Formula, Symmetry, Case, observed, Theory, Result
tetragonal Au2Ir4Sc3Lu2K, #123, -, -, PBEsol, D_calc 12.42 g/cc; E_hull (compound itself excluded from the hull) 65 meV/atom; Fermi-level density of states 0.31 per eV per atom
triclinic Nd2CuS2O14Te2, #2, -, -, r2SCAN+U, formation energy per atom -2.1 eV atom⁻¹
monoclinic AgCuSe (copper silver selenide), #12, -, -, r2SCAN, bulk modulus K 46 GPa
tetragonal In3Mg2AgLi2S8, #81, -, -, r2SCAN, D_calc 3.44 g/cc; E_hull (compound itself excluded from the hull) 12 meV/atom; cohesive energy of the solid 3.64 eV atom⁻¹
HfTi2N3, C2/m, (11-2) surface, -, r2SCAN, γ_surf 1.5 J m⁻²
orthorhombic CdSiP2 (cadmium silicon phosphide), #29, -, "CdSiP2 (chalcopyrite, I-42d): density = 4 g/cm³", r2SCAN+rVV10, D_calc 4.00 g/cc; E_hull (compound itself excluded from the hull) -118 meV/atom; cohesive energy of the solid 3.59 eV atom⁻¹
orthorhombic Ga3ZnHgAs3Se2, #31, -, -, r2SCAN+rVV10, V/N 24 Å³ per atom
cubic Bi4Ti3O12 (bismuth titanate), #220, -, -, "a learned potential, on slabs that it relaxed and DFT didn't", "area-weighted surface energy of the Wulff shape (MLIP-relaxed slabs, no DFT relaxation) 0.75 J m⁻²; fractional contribution of the dominant facet family to the Wulff surface area, using MLFF-relaxed rather than DFT-relaxed slabs 99 %; flatness of the Wulff construction from slabs optimized with a machine-learned interatomic potential and not with DFT 1; equilibrium morphology elongation (slabs optimised with an ML potential, not with DFT) 1; ECS sphericity from MLFF-relaxed slabs without DFT relaxation 0.91"
Li2MgSiTe4, I-4, -, -, HSE06, "theoretical smallest direct band-gap energy Eg,dir 2.65 eV; theoretical Eg^SOC 2.32 eV"
hexagonal Mo5Zr7C12, #189, (11-21) surface plane, -, r2SCAN, γ_surf 2.6 J m⁻²
rhombohedral BeZnSiO4, #146, -, -, r2SCAN, total magnetic moment per atom 0.0 μ_B/atom
IrPt3Si2, P-4m2, -, -, PBEsol, D_calc 15.38 g/cc; E_hull (compound itself excluded from the hull) -33 meV/atom; Fermi-level density of states 0.15 per eV per atom
orthorhombic IrY2Si, #38, (001) surface plane, -, r2SCAN, γ_surf 1.0 J m⁻²
AgIn(SO4)2, C2/m, -, -, "a learned potential, harmonic, on a structure that the potential relaxed and DFT didn't", "minimum optical mode frequency at Γ from a machine-learning force field (MLFF, imaginary modes negative) 39 cm⁻¹; ML-potential frequency of the top Gamma-point phonon excluding the LO shift 1308 cm⁻¹; lowest cell-doubling zone-boundary phonon frequency (MLIP, imaginary modes shown as negative) 22 cm⁻¹; MLIP minimum phonon frequency ω_min (negative if imaginary, otherwise 0) 0 cm⁻¹; phonon ω_max (MLIP) 1331 cm⁻¹; ⟨ωph⟩ (ML potential) 485 cm⁻¹"
hexagonal CuTi5Sb3, #193, -, -, PBEsol, modulus of rigidity 79 GPa; E-modulus 199 GPa
MgZr2O5, Cmcm, -, -, DD-r2SCANH with spin-orbit coupling, theoretical electronic band gap 7.4 eV